First-principles data

Hg4Se3S in Pm, monoclinic / HSE06+D3(BJ) (remark: doubtful: it includes the strain energy of another functional's geometry) / ΔHf: -0.23 eV per atom